Calculated properties

Compound; Space group; System; Method; Remark; Result
CH3C(O)CC(CH3)O on Al/Rh-terminated RhAl(110) in the presence of preadsorbed oxygen (5.9 × 10¹⁴ atoms/cm²); -; 1.01 nm² of surface per periodic cell; rev-vdW-DF2; the surface itself rearranges; "shortest bond from adsorbate O to surface Al 1.82 Å; shortest bond from adsorbate C to surface Rh 2.19 Å; longest C-C bond length within the adsorbate 1.50 Å; longest C-O bond length within the adsorbate 1.31 Å"
monoclinic hafnium dioxide; #14; Sr-Ta pair (Sr_Hf–Ta_Hf), lowest formation energy configuration for each q; HSE06; not checked against measurements; relaxation volume (charge 0) 10.0 Å³
bare tetragonal SrTiO3(001), SrO-ended; -; ordered monolayer of the thiol C4H10S (R-SH → RS* + H*, R = butyl, H* on a surface anion), 3.3 molecules per nm², 1 per cell; rev-vdW-DF2; not checked against measurements; "reaction energy per molecule (from the uncoated surface and the gas, negative if favourable) -1.59 eV; reaction energy per area (from the uncoated surface and the gas, negative if favourable) -5.2 eV/nm²"
reaction Co(acac)2* → Co(CH3C(O)CHC(CH2)O)(acac)* + H* on Co/Si-terminated CoSi(100) precovered with 1.9 acac per nm²; -; 1.56 nm² cell, acac: acetylacetonate; rev-vdW-DF2; "this method missed its lab check on clean surfaces' barriers; any barrier to entering the layer is left out"; energy of the transition state relative to the gas-phase reactant 0.19 eV
gas-phase protolysis TaH3Cp2 + HCl → TaH3CpCl + CpH; -; -; ωB97X-D3(BJ); -; "Ta-C distance (reacting bond in the first reactant) 2.38 Å; Ta-C Mayer bond order (reacting bond in the first reactant) 2.00; Hirshfeld charge on the Ta in the first reactant 0.25 e; H-Cl distance (reacting bond in the second reactant) 1.28 Å; H-Cl Mayer bond order (reacting bond in the second reactant) 0.99"
Nb_5/hydroxylated α-Al2O3(0001) with 15.3 μ-OH per nm²; -; most stable 3D or vertical isomer; r2SCAN+rVV10; -; "shortest Nb-Nb distance within the cluster 2.29 Å; shortest distance to a surface O atom 2.27 Å; net Bader charge on the cluster 0.36 e; net Hirshfeld spin moment on the cluster 1.0 μB; adhesion energy against the free cluster frozen in this shape (positive if bound) 3.37 eV"
wurtzite gallium mononitride; -; substitutional Mn on the Ga site (Mn_Ga), charge +1, spin 3/2, about Cs symmetry, nucleus: Ga with 4 N at 1.93 to 2.02 Å, 3.18 Å from the atom with the most spin; r2SCAN on HSE06 geometries; -; "quadrupole coupling eQVzz/h of ⁶⁹Ga 21.5 MHz; net spin on the atom (in its Voronoi cell) 0.007 electrons"
a parallel bilayer of CdI2-type ZnBr2 sliding from AbC AbC to AbC BcA stacking; -; sites lettered from the bottom, anions in capitals; r2SCAN+rVV10; not checked against measurements; interlayer binding energy (in AbC AbC stacking) 12.71 meV/Å²
a-In–Ga–Zn–O with cation ratio In:Ga:Zn = 2:3:1; -; "O atom (bonded to 1 In, 1 Ga and 1 Zn; 4.00 Å from the defect) at interstitial H (charge +1; as a hydroxyl; nearest metals Ga at 2.4 Å, Ga at 2.6 Å, In at 2.7 Å, Ga at 2.8 Å and Ga at 3.0 Å)"; r2SCAN; "such values missed their lab check; a learned potential made the glass"; "quadrupole coupling C_Q of ¹⁷O 4.38 MHz; field-gradient asymmetry η 0.11"
third transition state in the aqueous cleavage of the Si-O bond of SiF3-OSi(OH)3 (a cluster model of SiO2) by water (helped by acetic acid); -; "3 further explicit waters, etchant at 1 mol/L, associative path; at this point: 2 H transfers"; B3LYP-D4/C-PCM; -; "Si-O distance (bond to the leaving group) 1.852 Å; magnitude of the imaginary frequency 577 cm-1"
Ga-Zn-O in the amorphous phase (Ga:Zn at. ratio 2:1); -; "Ga atom (bonded to 5 O; 3.32 Å from the defect) at an O vacancy holding one H (charge +1; as H on metal; the missing O was bonded to 2 Ga and 2 Zn; nearest metals Ga at 2.2 Å, Zn at 2.4 Å, Ga at 2.4 Å, Zn at 2.6 Å and Ga at 3.5 Å)"; r2SCAN; "not checked against measurements; a learned potential made the glass; without the cell's charged background, about 0.2 eV higher per unit of positive charge; with the core hole its sign may differ"; "initial-state Ga 1s binding-energy shift (relative to its element's mean in the defect-free film) 0.10 eV; initial-state Ga 1s binding-energy shift (relative to the same atom without the defect) 0.02 eV"
gas-phase dissociative electron attachment e⁻ + SnMe3(GeH3) → SnMe3⁻ + GeH3; -; -; CCSD(T)//ωB97X-D3(BJ); not checked against measurements; thermochemical threshold energy at 0 K 1.20 eV
otherwise clean InSb(110); -; reaction C2H5* + H* → C2H6(g) (recombinative desorption) at two top atoms that face each other across a trough (In-C2H5 and Sb-H), 1.80 nm² cell; RPBE//r2SCAN+rVV10; r2SCAN+rVV10 missed its lab check on barriers; "activation barrier 0.87 eV; reverse barrier (from the adsorbed products) 2.20 eV"
4H-carborundum; -; P-C pair (P_C–C_i), quasi-cubic (k) C site, total magnetic moment 0 μB for q = +3 and 1 μB for q = +2, metastable configuration for q = +3; DD-r2SCAN; "it has rearranged away from the named sites; the pair isn't bound at some charges"; "transition level above valence band (+3/+2) 0.45 eV; transition level below conduction band (+3/+2) 3.06 eV"
a-In–Ga–Zn–O with cation ratio In:Ga:Zn = 4:2:3; -; "H atom (of a hydroxyl; nearest O at 0.978 and 2.08 Å; its O has In at 2.15 Å (which has 5 O), In at 2.34 Å (6 O), In at 2.52 Å (5 O)) at interstitial H (charge +1; as a hydroxyl; nearest metals In at 2.6 Å, In at 2.7 Å, In at 2.8 Å, In at 2.9 Å and Ga at 3.1 Å)"; HSE06 on r2SCAN geometries; "such values missed their lab check, which had only other elements; a learned potential made the glass"; "quadrupole coupling C_Q of ²H 0.261 MHz; field-gradient asymmetry η 0.06"
MgZnO2; #26; substitutional Rh on the Zn site (Rh_Zn), alloy with ordered site occupancies; r2SCAN with HSE06 band edges; such peaks were too low in GaN; emission peak if radiative (hole capture at charge 0) 1.02 eV